Calculated properties

- the gas-phase dissociation Ru(MeCp)H → Ru(MeCp) + H: B2GP-PLYP-D3(BJ)//ωB97X-D3(BJ) (remark: not checked against measurements) bond dissociation energy at 0 K 3.20 eV
- gas-phase dissociation Sb(OMe)2 → Sb(OMe) + OCH3: ωB97M-V//ωB97X-D3(BJ) (remark: not checked against measurements) bond dissociation energy at 0 K 2.83 eV
- dissociation of gaseous GeH(NH2)2 into GeH(NH2) and NH2: PBE0-D3(BJ)//ωB97X-D3(BJ) (remark: not checked against measurements) bond dissociation energy at 0 K 1.89 eV
- dissociation of gaseous Ru(C2H4)(CO)2 into Ru(CO)2 and C2H4: PBE0-D3(BJ)//ωB97X-D3(BJ) (remark: not checked against measurements) bond dissociation energy at 0 K 1.66 eV
- gas-phase dissociation tBuSH → (CH3)2CSH + CH3, parent molecule: tert-butanethiol: B2GP-PLYP-D3(BJ)//ωB97X-D3(BJ) (remark: not checked against measurements) bond dissociation energy at 0 K 3.40 eV
- gas-phase dissociation BH2(OtBu) → BH2 + OtBu: B2GP-PLYP-D3(BJ)//ωB97X-D3(BJ) (remark: not checked against measurements) bond dissociation energy at 0 K 6.00 eV
- gas-phase dissociation GaMe3(CO) → GaMe3 + CO: r2SCAN-D4//ωB97X-D3(BJ) (remark: not checked against measurements) bond dissociation energy at 0 K 0.20 eV
- reaction Pt(CO)(g) → Pt(g) + CO(g): r2SCAN-D4//ωB97X-D3(BJ) (remark: not checked against measurements; includes a large, rough spin-orbit shift; a ground state's spin is unsure) bond dissociation energy at 0 K 3.33 eV